Computed values

Compound; Symmetry; Case; Functional; Work function Φ [eV]
W7Mo5; Cmmm; (201) surface; r²SCAN; 4.70
Sc2SbS (101) surface; Pnma; -; r²SCAN; 3.70
Zr9O2N4; P-3c1; (11-22) surface; r²SCAN; 3.49
Fe2Ni8Ge (51-1) surface; C2/m; -; r²SCAN; 4.94